Simulation summary

[r2SCAN+rVV10] In3GaBi4 (space group P-43m), (100) surface: specific surface energy = 0.5 J/m2
[r2SCAN+rVV10] trigonal CuAlP2Se6 (space group #149): V/N = 22 Å³/atom
[DFT-r2SCAN] trigonal Li3Mg4Al2 (space group #164): V/N = 19 Å³/atom
[HSE06+D3] rhombohedral PbBi2Se4 (space group #166): calculated Eg = 0.7 eV; vs observed: band gap 0.32 eV